Calculated properties

DFT (r2SCAN) predicts that GaAlAs₂ (space group P-4m2) with 12.5% of the Ga atoms replaced by Cd (1.4×10²¹ cm⁻³) (ordered alloy, periodic array of neutral dopants, at the undoped r2SCAN lattice, no spin-orbit coupling) (remark: not checked against measurements) has a Γ-valley energy relative to the conduction band minimum in the undoped host of 0.074 eV, a dopant-induced change in the offset of the zone-center conduction valley from the band edge of 0.017 eV, an undoped-host energy of the Γ–M conduction valley 0.94 of the way from Γ toward M, measured from the CBM of 0.303 eV and a change on doping in the energy of the conduction valley at 0.94 of the way from Γ to M relative to the band edge of -0.072 eV.
DFT (r2SCAN) predicts that Cd on Si's site in beta-Si3N4 (P63/m) (charge -2) has a Cd displacement from the ideal lattice site of 0.11 Å.